When monomeric trimethylaluminum on bare Re(0001) (coverage 0.95 per nm², intact) is calculated with vdW-DF2, the shortest interfacial Al-Re bond, adsorbate Al to substrate Re is 2.74 angstrom.